Simulation summary

With HSE06, we obtain for the neutral vanadium vacancy (site 5 of 6) in V14WMo (Cmmm, orthorhombic) (supercell of 32 atoms) a density of states N(E) averaged over approximately EF ± 0.4 eV of 1.064 states/eV per atom.

Calculations on Ba3LaTa2O9 (P-3m1) with PBEsol yield a density of states N(E) averaged over approximately EF ± 0.4 eV of 0.210 states/eV per atom.